Calculations on the (001) surface of Sr2SiF8 (space group C2/m) (8.7 Å film) with vdW-DF3-opt2 (remark: doubtful: it includes the strain energy of another functional's geometry) yield a surface energy of 0.63 J/m2. With HSE06 hybrid DFT, we obtain for CuY2Te(001) surface (space group Cmcm) (8.7 Å film) a work function of 3.14 eV.